Computed values

HSE06 hybrid DFT run on tetragonal Co4Pt3Pd2Ni (110) in P4/mmm, thickness t = 5.6 Å finished: E_vac − E_F = 4.69 eV
r2SCAN meta-GGA run on cubic TaRu2Fe in Fm-3m, neutral Ru_Ta center, 32-atom host supercell finished: DOS within ~0.4 eV of E_F = 0.507 states/eV per atom, DOS spin polarization near E_F = -26.38 %, net spin magnetization integrated over the cell = 39.35 Bohr magnetons, largest single-site spin moment (m_max) = 3.427 Bohr magnetons
HSE06 hybrid DFT run on tetragonal FeIr6Pt in P4/mmm, neutral V_Ir center (next to 8 Ir and 4 Pt), 32-atom cell, μ_i = μ_i(pure element) (remark: doubtful: it includes the strain energy of another functional's geometry) finished: ΔE_f = 1.38 eV
r2SCAN+rVV10+SOC run on monoclinic Tl2HSBr in P21/m (remark: doubtful: it includes the strain energy of another functional's geometry) finished: formation enthalpy = -0.57 eV/atom
HSE06 hybrid DFT run on TiVO4, film, in (010) orientation,, ~8 Å slab cut parallel to {100} of the tetragonal parent structure, with Se occupying the outermost O sites (remark: doubtful) finished: computed E_gap = 1.68 eV
r2SCAN meta-GGA run on monoclinic Mg2HfZr3N6 (010) in C2/m, thickness t = 4.8 Å finished: mean nearest-neighbour distance = 2.173 angstrom, distance between the top and bottom atomic planes of the slab = 3.191 angstrom, shortest interatomic distance = 2.148 angstrom
GGA-PBEsol run on monoclinic Mg2Au9 in C2/m finished: computed E_gap = 0.00 eV
HSE06 hybrid DFT run on cubic Ag7In in Fm-3m, Pb_In center, 1 out of 4 (remark: doubtful) finished: substitutional energy = 0.71 eV
r2SCAN meta-GGA run on hexagonal Hf5MoN6 in P-62m finished: lattice constant a = 5.344 angstrom, c-axis lattice parameter = 5.506 angstrom, mass per unit volume = 13.08 g/cm3, mean nearest-neighbour distance = 2.238 angstrom, shortest interatomic distance = 2.235 angstrom
WC run on SnSi2Ge3 in Cc, Sb substituting for Sn, 1 in 6 finished: computed energy separation between the highest filled and lowest empty states = 0.000 eV
sX-LDA run on Au4AgSn, film, in (010) orientation,, approximately 13 Å thick, indexed in the unit cell of the ordered structure (remark: doubtful) finished: DOS within ~0.2 eV of E_F = 0.282 states/eV per atom
r2SCAN meta-GGA run on 6R-tantalum(IV) sulfide finished: DOS within ~0.4 eV of E_F = 0.510 states/eV per atom
HSE06 hybrid DFT run on hexagonal Pd2Bi (10-10) in P-62m, thickness t = 6.7 Å finished: DOS within ~0.2 eV of E_F = 0.412 states/eV per atom
HSE06 hybrid DFT run on monoclinic Sc2Al3SiGe in Cm finished: average volume per atom = 17.3 Å³/atom
HSE06 hybrid DFT run on cubic Sc2FePt in Fm-3m, neutral O_i center, 32-atom cell, μ_i = μ_i(pure element) (remark: doubtful: it includes the strain energy of another functional's geometry) finished: ΔE_f = -5.77 eV
r2SCAN meta-GGA run on tetragonal Ta6PdRhPt4 in I4/mmm finished: formation enthalpy = -0.59 eV/atom